Computed values

## Ru(0001), with a quarter layer of O in hcp hollows (2×2) versus amorphous HfO2 with 6.7 OH per nm², initial uptake of MoO2Cl2 with no inhibitor, P<sub>prec</sub> = 10 Pa
transition-state theory on optB88-vdW//r2SCAN+rVV10 (no better than guessing on published processes) results
remark: r2SCAN+rVV10 missed its lab check on sticking probabilities; first steps on ideal surfaces, not a film's selectivity; one patch of a glass that a learned potential made; this approach missed its lab check on selectivity; uptake on O-covered Ru may be too high
log10 of the uptake rate on O-covered Ru over that on HfO2 (250 °C): 0.0
log10 of the uptake rate on O-covered Ru over that on HfO2 (400 °C): 0.0